Simulation summary

derived from the RPA on formation and cohesion (on PBEsol's orbitals) predicts that CuBeS2 (space group P-4m2) has a ΔE_f per S atom (RPA) of -1.42 eV.